First-principles data

A15 trimolybdenum silicide was studied in DFT (PBE), where its bulk modulus equals 249 GPa.
Within rigid-ion Morse (force field), SnGe<sub>3</sub>O<sub>8</sub> (space group C2/m) (+1% [001] uniaxial strain) is found to have a volume of 10.0 Å³ per atom.
Within SevenNet-0 (machine-learned potential), TlCuO (space group Cmcm) (remark: doubtful: it relaxed to a cell whose proportions differ from the given one's by over 8%) is found to have a volume of 19.8 Å³ per atom.
Within WC, MoSi2C3 (space group P3m1) (+1.5% biaxial strain in the (0001) plane) is found to have a computed band gap of 0.00 eV.
Ni<sub>4</sub>Cd<sub>3</sub>Ge<sub>3</sub> (space group P2/m) (under 20 GPa) was studied in r2SCAN meta-GGA, where its computed band gap equals 0.00 eV.
CuNiF<sub>4</sub> (space group Cmmm) (+1.5% [100] uniaxial strain) was studied in PET-OMat-S (machine-learned potential), where its energy relative to the unstrained cell equals 1.240 meV/atom and its uniaxial stress, positive in tension equals 2.282 GPa.
ZnCdGa<sub>4</sub>O<sub>8</sub> (space group F-43m) was studied in DFT-LDA, where its mean electron effective mass equals 0.22 electron masses.
TaTiCo<sub>6</sub>Al<sub>4</sub> (space group Pmm2) was studied in r2SCAN meta-GGA, where its computed band gap equals 0.00 eV.
Within DFT (PBE), PtNiGe<sub>2</sub> (space group Pmc2<sub>1</sub>) (+1% [100] uniaxial strain) is found to have a volume of 15.3 Å³ per atom.
Within DFT (PBEsol), an ultrathin sheet of MoSSe is found to have a mean distance to the nearest neighbour of 2.435 Å, a height between the outermost atoms of 3.225 Å, a lattice constant a of 3.203 Å and a mean distance from the Mo site to its 6 nearest neighbours of 2.454 Å.
Within DFT (PBE), bismuth(III) oxychloride (space group P4/nmm) (in the unit cell of YOCl) is found to have a mean distance to the nearest neighbour of 2.547 Å and a mean distance from the Bi site to its 4 nearest neighbours of 2.311 Å.
nickelous bromide (space group R-3m) (+2.4% biaxial strain in (0001), no Poisson relaxation) was studied in DFT (PBE), where its net magnetic moment equals 0.67 μB per atom.